Crystal, Symmetry, Theory, Remark, Mixing energy relative to Au₂AgIn₂Sn and Cu₂AgIn₂Sn in the P-4m2 structure [meV per atom]
orthorhombic SnIn₂AgAuCu, Pmm2, r2SCAN+SOC, doubtful: it includes the strain energy of another functional's geometry, 3.412